PBEsol + Landauer transport run on copper on the Al sublattice at the Σ3 (111)[1-10] symmetric tilt grain boundary in NiAl with the CsCl structure, solute coverage 1.76 atoms/nm² (remark: the same calculation in r2SCAN missed its lab check on pure metals' clean boundaries; the solute hardly binds there; the solute's site lies off the boundary plane; may not be converged) finished: segregation-induced change in GB specific resistance = 0.096 fΩ m², RA product = 0.775 fΩ m², average reflection probability R = 45.7 %, ballistic Landauer conductance per unit area = 0.5892 ×10¹⁵ S/m²
r2SCAN + Landauer transport run on Mn at the (10-12)[1-210] symmetric tilt boundary in hexagonal close-packed Ru, sitting substitutionally on Ru positions, solute excess counted as 1.46 solute atoms per nm² (remark: this method missed its lab check on pure metals' clean boundaries; what a magnetic solute adds depends strongly on the functional; the functionals differ on the solute's moment; may not be converged) finished: segregation-induced change in GB specific resistance = -0.007 fΩ m², RA product = 0.537 fΩ m², average reflection probability R = 48.3 %, ballistic Landauer conductance per unit area = 0.9009 ×10¹⁵ S/m²
r2SCAN + Landauer transport run on fcc Cu bicrystal with an asymmetric 52.2° Σ75 boundary (3 -4 0)∥(2 -11 10) and interstitial O at the boundary, site at rank 69 of 96 in descending stability according to a machine-learned interatomic potential, solute atoms per area 1.04 nm⁻² (remark: this method missed its lab check on pure metals' clean boundaries; it moved off that site as it relaxed) finished: segregation-induced change in GB specific resistance = 0.143 fΩ m², RA product = 0.339 fΩ m², average reflection probability R = 28.4 %, ballistic Landauer conductance per unit area = 0.8369 ×10¹⁵ S/m²
r2SCAN + Landauer transport run on C54 TiSi₂ (131) twin boundary with P substituting for Si, areal solute density 1.37 atoms/nm², lattice parameters ordered a < b < c (remark: this method missed its lab check on pure metals' clean boundaries; may not be converged) finished: segregation-induced change in GB specific resistance = -0.020 fΩ m², RA product = 1.92 fΩ m², average reflection probability R = 54.5 %, ballistic Landauer conductance per unit area = 0.2834 ×10¹⁵ S/m²
PBEsol + Landauer transport run on substitutional C on Si sites at the Σ11 (113)[1-10] STGB in fluorite CoSi₂, solute coverage 1.07 atoms/nm² (remark: the same calculation in r2SCAN missed its lab check on pure metals' clean boundaries) finished: segregation-induced change in GB specific resistance = 0.080 fΩ m², RA product = 1.93 fΩ m², average reflection probability R = 61.0 %, ballistic Landauer conductance per unit area = 0.3159 ×10¹⁵ S/m²
PBEsol + Landauer transport run on Cl at the Σ11 (332)[1-10] symmetric tilt grain boundary in bcc Mo, interstitial, 1.07 solute atoms per nm² (remark: the same calculation in r2SCAN missed its lab check on pure metals' clean boundaries; may not be converged) finished: segregation-induced change in GB specific resistance = -0.009 fΩ m², RA product = 0.876 fΩ m², average reflection probability R = 52.2 %, ballistic Landauer conductance per unit area = 0.5959 ×10¹⁵ S/m²
r2SCAN + Landauer transport run on N interstitial at the Σ5 (210)[001] symmetric tilt GB of CsCl-structured RuAl, solute coverage 0.84 atoms/nm² (remark: this method missed its lab check on pure metals' clean boundaries; may not be converged) finished: segregation-induced change in GB specific resistance = 0.24 fΩ m², RA product = 2.05 fΩ m², average reflection probability R = 73.2 %, ballistic Landauer conductance per unit area = 0.3576 ×10¹⁵ S/m²
r2SCAN + Landauer transport run on Ru at the symmetric Σ11 (113)[1-10] tilt GB in face-centered cubic Rh, sitting substitutionally on Rh positions, solute excess counted as 2.78 solute atoms per nm² (remark: this method missed its lab check on pure metals' clean boundaries; the solute hardly binds there; the solute's site lies off the boundary plane; may not be converged) finished: segregation-induced change in GB specific resistance = 0.029 fΩ m², RA product = 0.224 fΩ m², average reflection probability R = 34.5 %, ballistic Landauer conductance per unit area = 1.545 ×10¹⁵ S/m²
LAK + Landauer transport run on S-decorated Σ9 (221)[1-10] symmetric tilt grain boundary in fcc Ir, sitting substitutionally on Ir positions, solute excess counted as 2.25 solute atoms per nm² (remark: the same calculation in r2SCAN missed its lab check on pure metals' clean boundaries; may not be converged) finished: segregation-induced change in GB specific resistance = 0.068 fΩ m², RA product = 0.742 fΩ m², average reflection probability R = 58.9 %, ballistic Landauer conductance per unit area = 0.7933 ×10¹⁵ S/m²
r2SCAN + Landauer transport run on Ti substituting for Al at the (211) twin boundary in θ-CuAl2, solute coverage 1.36 atoms/nm² (remark: this method missed its lab check on pure metals' clean boundaries; may include another fault beside the boundary; may not be converged) finished: segregation-induced change in GB specific resistance = 0.134 fΩ m², RA product = 1.05 fΩ m², average reflection probability R = 49.9 %, ballistic Landauer conductance per unit area = 0.4766 ×10¹⁵ S/m²
r2SCAN + Landauer transport run on MnP-type NiSi (111) twin boundary with Ni in place of Si, solute coverage 0.88 atoms/nm² (remark: this method missed its lab check on pure metals' clean boundaries; may not be converged) finished: segregation-induced change in GB specific resistance = 0 fΩ m², RA product = 1.55 fΩ m², average reflection probability R = 48.7 %, ballistic Landauer conductance per unit area = 0.3139 ×10¹⁵ S/m²
LAK + Landauer transport run on substitutional Zn on the Mo site at the (112)[1-10] symmetric tilt grain boundary of C11b MoSi₂, solute coverage 4.89 atoms/nm² (remark: the same calculation in r2SCAN missed its lab check on pure metals' clean boundaries; the solute changed the boundary's structure; the functionals differ widely on the added resistance; may not be converged; sensitive to the cell, as the crystal has few channels) finished: segregation-induced change in GB specific resistance = -1.7 fΩ m², RA product = 14.7 fΩ m², average reflection probability R = 63.1 %, ballistic Landauer conductance per unit area = 0.04301 ×10¹⁵ S/m²